First-principles data

With r2SCAN+rVV10//rev-vdW-DF2, we obtain for the Langmuir–Hinshelwood step NH3* + Cl* → NH2* + HCl* on the (0001) surface of Ru precovered with 5.9 Cl per nm² (A = 1.02 nm²) (remark: not checked against measurements) a reaction energy (each species adsorbed separately) of 1.54 eV.

With rev-vdW-DF2, we obtain for the elementary step cyclo[C(CH2CH3)(SiI2)CHCHCHCH]* → (EtCp)* + SiI2* on Ni/Si-terminated (010) NiSi in the b < a < c axis convention (remark: not checked against measurements) a reaction energy (each species adsorbed separately) of -0.44 eV.

Calculations on the reaction H2O* → OH* + H* on Mo(321) precovered with 1.2 C6H6 per nm² (1.67 nm² cell) with rev-vdW-DF2 (remark: not checked against measurements) yield a reaction energy (each species adsorbed separately) of -1.64 eV.

Calculations on the reaction O2* → 2 O* on Si-terminated HfSi(210) (axes b < c < a) with optB88-vdW//rev-vdW-DF2 (remark: not checked against measurements) yield a reaction energy (each species adsorbed separately) of -5.56 eV.

Calculations on the reaction AlH2Cl* → AlH2* + Cl* on Al-terminated D023-ZrAl3(110) with rev-vdW-DF2 (remark: this method puts whole depositions too far uphill) yield a reaction energy (each species adsorbed separately) of 0.14 eV.

With r2SCAN+rVV10, we obtain for the reaction Hf-N + H2 → Hf-H + H-N of one molecule with one Hf-N bond in vitreous Hf2Si2O5N2 (search over bonds of this kind, lowest result) (remark: this method missed its lab check on reaction energies; a learned potential made the glass; the search is unsure in glasses with a metal; the attacked bond doesn't fully break) a reaction energy (from the free gas and the empty glass, negative if favourable) of -0.50 eV.

With rev-vdW-DF2, we obtain for the reaction Al(acac)Cl* → Al(acac)* + Cl* on Al/Ru-terminated RuAl(110) (acac: acetylacetonate) (remark: this method puts whole depositions too far uphill) a reaction energy (each species adsorbed separately) of 0.51 eV.

Calculations on the reaction cyclo[CH2CH2CH2CH2CH2CH2CH2CH]* → cyclo[CH2CH2CH2CH2CH2CH2CHCH]* + H* on Al/Cu-terminated η2-CuAl(001) (axes b < c < a) with rev-vdW-DF2 (remark: not checked against measurements) yield a reaction energy (each species adsorbed separately) of 0.17 eV.